DFT results

Task: estimate the PET-MAD-S 1.6 (machine-learned potential) result for TaV5C3 [R3].
Answer: volume 11.3 Å³/atom

Q: What does SCAN+rVV10 give for Ga2CO [P-4m2]?
A: The volume is 12.0 Å³/atom.